Ag3F2 (space group I4/mmm) / DFT (r2SCAN) / dip position in the reflection spectrum 620 nm / reflectance at the local minimum of the reflection spectrum 10 %
K3LaSi2O7 (space group P6_3/mmc) / DFT (r2SCAN) / mean Bader charge on potassium atoms 0.86 e / mean Bader charge on lanthanum atoms 2.21 e / mean Bader charge on silicon atoms 3.31 e / mean Bader charge on oxygen atoms -1.63 e
Sm2Rh3Ge5 (space group Ibam) / DFT (r2SCAN) / average volume per atom 18.1 Å^3/atom
La2Zn4InSi3 (space group P-4m2) / DFT (r2SCAN) / free-carrier plasma frequency 3.93 eV / Fermi velocity v_F (rms) 6.70 ×10⁵ m/s / ρλ 23.1 ×10⁻¹⁶ Ω m² / lowest Drude plasma frequency 2.64 eV / largest principal plasma frequency 4.44 eV / figure of merit ρλ along the optimal transport axis 19.4 ×10⁻¹⁶ Ω m²
TlCoHfS3 (space group P2_1/m) / DFT (r2SCAN) / principal component of the electric field gradient at the hafnium site -4.76 ×10²¹ V/m² / EFG asymmetry parameter η at the Hf site 0.66 / Hf NQCC (absolute value) 388 MHz / frequency of the uppermost Hf NQR line 79.4 MHz
Zn2SiO4-III / DFT (r2SCAN) / zinc 3d occupation number per atom 9.9 / normalized first moment of the occupied Zn 3d projected density of states about the VBM -4.03 eV / silicon 3p occupation number per atom 0.9 / normalized first moment of the occupied Si 3p projected density of states about the VBM -4.28 eV / oxygen 2p occupation number per atom 5.3 / normalized first moment of the occupied O 2p projected density of states about the VBM -2.87 eV
Sr6Al2Bi (space group Immm) / DFT (r2SCAN) / nearest-neighbour Al–Al distance 2.61 Å / NN Sr–Al separation 3.28 Å / NN Sr–Bi separation 3.53 Å
Nd(SH)2Cl (space group P2_1/m) / DFT (r2SCAN) / average volume per atom 18.8 Å^3/atom
alpha-CoI2 / r2SCAN+U+rVV10 / largest spin magnetic moment in an atom-centered sphere 2.62 μB
double perovskite Sr2NiTeO6 (space group C2/m) / r2SCAN+U shifted to the HSE06 gap / refractive index at 589 nm for light polarized almost perpendicular to the bc plane 1.98 / index of refraction at 589 nm along a principal axis tilted 13° from b 1.98 / refractive index at 13° from [001] at a wavelength of 589 nm 2.00
CaCu3Ga4 (space group P4/mmm) / DFT (r2SCAN) / principal component of the electric field gradient at the calcium site 2.24 ×10²¹ V/m² / EFG asymmetry parameter η at the Ca site 0.00 / Ca NQCC (absolute value) 2.21 MHz / frequency of the uppermost Ca NQR line 0.474 MHz / principal component of the electric field gradient at the gallium site -1.96 ×10²¹ V/m² / EFG asymmetry parameter η at the Ga site 0.78
Zr6IrSn2 (space group P-62m) / DFT (r2SCAN) / mean Bader charge on zirconium atoms 1.06 e / mean Bader charge on iridium atoms -2.80 e / mean Bader charge on tin atoms -1.79 e
CoTe2O5 (space group Pnma) / r2SCAN+U / total magnetic moment per atom 0.00 Bohr magnetons per atom
P2S7 (space group P-1) / r2SCAN+rVV10 / elastic stiffness C45 0.5 GPa / elastic stiffness C46 -1.0 GPa / elastic stiffness C56 -1.6 GPa
ScSeO4 (space group Pc) / DFT (r2SCAN) / hole effective mass at 20° from the a* axis 3.2 m₀ / hole eff. mass (20° from c) 6.6 m₀ / hole effective mass along the b axis 16 m₀
Sr2ZnPN (space group P2_1/m) / DFT (r2SCAN) / r2SCAN band gap without spin-orbit coupling 1.20 eV